Computed values

Within DFT (r2SCAN), Re₆Fe₆AlGa₃ (space group No. 42) is found to have an average nearest-neighbor distance around Al (CN = 14) of 2.772 angstrom.